Compound, Space group, Theory, Result
Cd4Bi3SbO14, No. 12, SevenNet-l3i5 (machine-learned potential), Hill shear modulus 52.49 GPa; E_Hill 137.1 GPa; polycrystalline Poisson's ratio ν (Hill average) 0.305; polycrystalline longitudinal elastic wave velocity vl 4.969 km s⁻¹; S-wave velocity of the polycrystalline material 2.630 km s⁻¹; θD from elastic constants 361.9 K
Na3LuCl6, R-3, r2SCAN, Hill shear modulus 11.21 GPa; E_Hill 29.13 GPa; elastic stiffness c11 34.47 GPa; elastic stiffness c12 15.09 GPa; elastic stiffness c13 19.47 GPa
SrRu2O6, No. 193, r2SCAN, Hill shear modulus 35.77 GPa; E_Hill 96.33 GPa; elastic stiffness c11 213.2 GPa; elastic stiffness c12 143.1 GPa; elastic stiffness c13 59.73 GPa; elastic stiffness c33 104.2 GPa
LiTiRhPb, No. 216, optB88-vdW, Hill shear modulus 35.73 GPa; E_Hill 96.76 GPa; elastic stiffness c11 143.9 GPa; elastic stiffness c12 93.91 GPa; elastic stiffness c44 45.40 GPa
Bi2CF2, No. 164, SevenNet-0 (machine-learned potential), Hill shear modulus 20.86 GPa; E_Hill 52.35 GPa; elastic stiffness c11 89.93 GPa; elastic stiffness c12 42.31 GPa; elastic stiffness c13 19.74 GPa; elastic stiffness c33 31.97 GPa
Pb3Zn2S2Te3, No. 8, PET-OMAD-S (machine-learned potential), Hill shear modulus 9.73 GPa; E_Hill 25.17 GPa; polycrystalline Poisson's ratio ν (Hill average) 0.293; polycrystalline longitudinal elastic wave velocity vl 2.227 km s⁻¹; S-wave velocity of the polycrystalline material 1.205 km s⁻¹; θD from elastic constants 129.3 K
KCdBiBr6, P312, PBEsol, Hill shear modulus 4.86 GPa; E_Hill 12.95 GPa; elastic stiffness c11 27.36 GPa; elastic stiffness c12 15.37 GPa; elastic stiffness c13 9.10 GPa
AuF2 (gold difluoride), No. 64, rVV10, Hill shear modulus 10.78 GPa; E_Hill 29.89 GPa; polycrystalline Poisson's ratio ν (Hill average) 0.386
Ti7AlN2, Fm-3m, PET-MAD-S 1.6 (machine-learned potential), Hill shear modulus 58.81 GPa; E_Hill 156.6 GPa; elastic stiffness c11 218.4 GPa; elastic stiffness c12 122.3 GPa; elastic stiffness c44 67.30 GPa; polycrystalline Poisson's ratio ν (Hill average) 0.331
BaTiAs2O8, No. 147, MACE-MPA-0 (machine-learned potential), Hill shear modulus 22.35 GPa; E_Hill 56.60 GPa; elastic stiffness c11 83.35 GPa; elastic stiffness c12 11.42 GPa; elastic stiffness c13 30.43 GPa; elastic stiffness c33 53.32 GPa
B11 TiAg, No. 129, EAM (force field), Hill shear modulus 29.57 GPa; E_Hill 80.32 GPa; elastic stiffness c11 148.7 GPa; elastic stiffness c12 49.44 GPa; elastic stiffness c13 84.29 GPa; elastic stiffness c33 114.3 GPa
TiTaCo3Cu, No. 160, EAM (force field), Hill shear modulus 68.17 GPa; E_Hill 180.7 GPa; elastic stiffness c11 271.7 GPa; elastic stiffness c12 127.7 GPa; elastic stiffness c13 119.1 GPa; elastic stiffness c33 275.8 GPa
Cr5Co, No. 65, MEAM (force field), Hill shear modulus 78.17 GPa; E_Hill 206.0 GPa; polycrystalline Poisson's ratio ν (Hill average) 0.318; polycrystalline longitudinal elastic wave velocity vl 6.211 km s⁻¹; S-wave velocity of the polycrystalline material 3.210 km s⁻¹; θD from elastic constants 472.2 K
InAl4Sb2As3, I-4m2, LDA, Hill shear modulus 35.06 GPa; E_Hill 88.76 GPa; elastic stiffness c11 117.2 GPa; elastic stiffness c12 25.80 GPa; elastic stiffness c13 47.13 GPa
TiMo6, Fmmm, PET-OMAD-S (machine-learned potential), Hill shear modulus 77.54 GPa; E_Hill 209.0 GPa; polycrystalline Poisson's ratio ν (Hill average) 0.348; polycrystalline longitudinal elastic wave velocity vl 5.871 km s⁻¹; S-wave velocity of the polycrystalline material 2.836 km s⁻¹; θD from elastic constants 381.9 K
Al6Sn5, No. 167, MACE-MPA-0 (machine-learned potential), Hill shear modulus 10.57 GPa; E_Hill 29.56 GPa; elastic stiffness c11 62.77 GPa; elastic stiffness c12 36.59 GPa; elastic stiffness c13 40.66 GPa; elastic stiffness c33 78.48 GPa